Calculations on Hf2 Se3 (space group P2_1/m) with r²SCAN yield a unit-cell parameter a of 6.724 Å, a b-axis length of 3.765 Å, a cell parameter along the c axis of 9.440 Å, a mass density of 8.495 g cm⁻³, a mean distance to the closest neighbouring atom of 2.666 Å and a β angle of the conventional unit cell of 103.7 degrees.

With r²SCAN, we obtain for As substituting for S in a sheet of MnS2 (1 in 24) a unit-cell parameter a of 3.354 Å, a distance between the outermost atomic planes of 2.885 Å, an avg. dopant–NN distance (3 neighbors) of 2.485 Å and a relative change in area per atom of -0.619 %.

Calculations on a two-dimensional structure of Mo1 S4 W1 with r²SCAN yield a unit-cell parameter a of 3.183 Å, a b-axis length of 5.514 Å and a distance between the outermost atomic planes of 3.114 Å.

Calculations on Ge8 Mo1 Nb2 Ta1 (space group Pm) with r²SCAN yield a unit-cell parameter a of 6.461 Å, a b-axis length of 3.479 Å and a cell parameter along the c axis of 8.878 Å.

Calculations on the Au_Ni defect in Ni1 Ru3 (space group P-6m2) (1 in every 9 substituted) with r²SCAN yield a unit-cell parameter a of 2.684 Å, a cell parameter along the c axis of 8.380 Å, an avg. dopant–NN distance (12 neighbors) of 2.695 Å and a relative change in volume per atom of 1.404 %.

Calculations on the O_Cl defect (site 2 of 4) in gallium(I) tetrachloroaluminate (GaAlCl4) (space group P2_1/c) (1 in every 16 substituted) with r²SCAN+rVV10 yield a unit-cell parameter a of 7.113 Å, a b-axis length of 9.353 Å, a cell parameter along the c axis of 11.91 Å, a mean distance between the dopant and the closest atom of 1.752 Å and a relative change in volume per atom of -1.515 %.

With HSE, we obtain for Ba1 La2 O6 Ru1 (space group R-3) a unit-cell parameter a of 6.264 Å and a cell parameter along the c axis of 14.02 Å.

With r²SCAN, we obtain for the Mg_Be defect in As4 Be1 Cd1 Sn2 (space group I-42m) (1 in every 5 substituted) a unit-cell parameter a of 5.923 Å, a cell parameter along the c axis of 11.66 Å, an avg. dopant–NN distance (4 neighbors) of 2.553 Å and a relative change in volume per atom of 2.232 %.

With GGA-PBEsol, we obtain for the Au_Ni defect (site 2 of 2) in Cu5 Ni3 Pt2 (space group P-6m2) (with 16.7% gold) a unit-cell parameter a of 2.621 Å, a cell parameter along the c axis of 20.89 Å, an avg. dopant–NN distance (12 neighbors) of 2.686 Å and a relative change in volume per atom of 3.046 %.

With r²SCAN, we obtain for Al2 I2 La3 (space group P-1) a unit-cell parameter a of 4.352 Å, a b-axis length of 10.23 Å and a cell parameter along the c axis of 11.33 Å.

With r²SCAN, we obtain for the As_S defect in Cd1 Cu2 S2 Se2 Si1 (space group C2) (1 in every 8 substituted) a unit-cell parameter a of 11.98 Å, a b-axis length of 5.595 Å, a cell parameter along the c axis of 5.600 Å, an avg. dopant–NN distance (4 neighbors) of 2.386 Å and a relative change in volume per atom of 1.045 %.

With GGA-PBEsol, we obtain for the Pt_Co defect (12-fold site) in B6 Co21 Sn2 (space group Fm-3m) (1 in every 21 substituted) a unit-cell parameter a of 10.48 Å, an avg. dopant–NN distance (12 neighbors) of 2.526 Å and a relative change in volume per atom of 1.377 %.

Calculations on Ga1 Rh2 V1 (space group I4/mmm) with r²SCAN yield a unit-cell parameter a of 3.972 Å, a cell parameter along the c axis of 6.886 Å, a mass density of 9.982 g cm⁻³, a mean distance to the closest neighbouring atom of 2.628 Å and a shortest interatomic distance of 2.628 Å.

With r²SCAN, we obtain for Ga1 Rh9 W2 (space group P4/mmm) a unit-cell parameter a of 3.828 Å and a cell parameter along the c axis of 11.47 Å.

Calculations on Mn1 Nb1 Pd14 (space group P4/mmm) with GGA-PBEsol yield a unit-cell parameter a of 5.493 Å and a cell parameter along the c axis of 7.743 Å.

Calculations on the B_Si defect (site 3 of 7) in Ge5 Si7 (space group Pmm2) (1 in every 28 substituted) with r²SCAN yield a unit-cell parameter a of 3.887 Å, a b-axis length of 3.878 Å, a cell parameter along the c axis of 16.54 Å, an avg. dopant–NN distance (4 neighbors) of 2.138 Å and a relative change in volume per atom of -1.668 %.

Calculations on Mg4Ag3 (space group R-3) with r²SCAN yield a unit-cell parameter a of 12.44 Å and a cell parameter along the c axis of 5.793 Å.

Calculations on the Pb_Cr defect in elemental chromium (Cr) (space group Im-3m) (1 in every 32 substituted) with r²SCAN yield a unit-cell parameter a of 2.851 Å, an avg. dopant–NN distance (8 neighbors) of 2.611 Å and a relative change in volume per atom of 3.327 %.

Calculations on Co1 Ni4 Pt4 (space group I4/mmm) with r²SCAN yield a unit-cell parameter a of 7.964 Å, a cell parameter along the c axis of 3.690 Å, a mass density of 15.24 g cm⁻³, a mean distance to the closest neighbouring atom of 2.587 Å and an average distance from Pt to its 12 nearest neighbors of 2.650 Å.

Calculations on As substituting for Ge in PtNi3GeSi3 (space group R3) (1 in 4) with r²SCAN yield a unit-cell parameter a of 6.471 Å, a cell parameter along the c axis of 8.282 Å, an avg. dopant–NN distance (13 neighbors) of 2.725 Å and a relative change in volume per atom of 0.780 %.

Calculations on La substituting for Ra in RaO (space group Fm-3m) (1 in 16) with r²SCAN yield a unit-cell parameter a of 5.688 Å, an avg. dopant–NN distance (6 neighbors) of 2.531 Å and a relative change in volume per atom of -2.263 %.

With GGA-PBEsol, we obtain for Ni substituting for Cr (site 3 of 4) in TlCr3Se5 (space group P-1) (1 in 12) (remark: doubtful) a unit-cell parameter a of 3.612 Å, a b-axis length of 10.05 Å, a cell parameter along the c axis of 11.16 Å, an avg. dopant–NN distance (6 neighbors) of 2.466 Å and a relative change in volume per atom of -1.315 %.

Calculations on Pb substituting for In in Ca5In (space group P4/mmm) (1 in 4) with r²SCAN (remark: doubtful: the k-mesh, or the interpolation on it, may be too coarse) yield a unit-cell parameter a of 3.907 Å, a cell parameter along the c axis of 15.03 Å and an avg. dopant–NN distance (8 neighbors) of 3.330 Å.

Calculations on the Sn_Si defect in C5 Mo4 Si1 W2 (space group P3m1) (1 in every 4 substituted) with r²SCAN yield a unit-cell parameter a of 2.928 Å, a cell parameter along the c axis of 18.14 Å, an avg. dopant–NN distance (6 neighbors) of 2.688 Å and a relative change in volume per atom of 1.355 %.

With GGA-PBEsol, we obtain for Bi1 Co1 La2 Zn1 (space group P4/mmm) a unit-cell parameter a of 5.171 Å and a cell parameter along the c axis of 4.668 Å.

With r²SCAN, we obtain for Al3 As4 Ga4 Sb3 (space group P1) a unit-cell parameter a of 4.165 Å, a b-axis length of 9.281 Å and a cell parameter along the c axis of 10.18 Å.

Calculations on YCu3Ga2 (space group P63/mmc) with r²SCAN yield a unit-cell parameter a of 4.096 Å, a cell parameter along the c axis of 13.24 Å, a mass density of 7.232 g cm⁻³, a mean distance to the closest neighbouring atom of 2.531 Å and a shortest interatomic distance of 2.387 Å.

Calculations on Au4 Cu4 In1 (space group I4/m) with r²SCAN yield a unit-cell parameter a of 8.030 Å, a cell parameter along the c axis of 4.347 Å, a mass density of 13.71 g cm⁻³, a mean distance to the closest neighbouring atom of 2.526 Å and a shortest interatomic distance of 2.359 Å.

With GGA-PBEsol, we obtain for the Ru_Fe defect in L12 Fe3Ga (1 in every 24 substituted) a unit-cell parameter a of 3.611 Å, an avg. dopant–NN distance (12 neighbors) of 2.586 Å and a relative change in volume per atom of 1.072 %.

With r²SCAN, we obtain for Cd1 Hg3 S3 Se1 (space group R3m) a unit-cell parameter a of 4.233 Å and a cell parameter along the c axis of 41.50 Å.

With r²SCAN, we obtain for the Pt_Al defect in A15 triniobium aluminide (with 25% platinum) a unit-cell parameter a of 5.177 Å, an avg. dopant–NN distance (12 neighbors) of 2.925 Å and a relative change in volume per atom of -0.448 %.

Calculations on the Ag_Cu defect in Al1 Cu1 V2 (space group P4/mmm) (1 in every 8 substituted) with r²SCAN yield a unit-cell parameter a of 3.559 Å, a cell parameter along the c axis of 4.184 Å, an avg. dopant–NN distance (12 neighbors) of 2.715 Å and a relative change in volume per atom of 1.380 %.